Simulation summary

When AlGa<sub>3</sub>In<sub>2</sub>N<sub>6</sub> (#6) (+1.5% biaxial strain in the (001) plane, other dimensions held) is calculated with PBE, the strain energy per atom is 6.162 meV per atom and the direction-averaged in-plane stress σ<sub>ip</sub> (positive for tension) is 5.073 GPa.